formula	symmetry	case	functional	remark	surface energy σ [J m-2]	expt.
Sc7Co2Se2	Imm2	(010) surface, 13.8 Å film	r²SCAN	-	1.89	-
(11-20)-oriented ZrCuAl surface	P-6m2, #187	8.4 Å film	PBEsol	-	2.02	-
(110)-oriented MoAl surface	Fd-3m, #227	6.5 Å film	HSEsol	doubtful: it includes the strain energy of another functional's geometry	2.49	-
(311)-oriented CaF2 surface	Fm-3m, #225	6.5 Å film	PBEsol	-	0.89	CaF2 (Fm-3m): surface energy = 0.45 J/m² (experimental)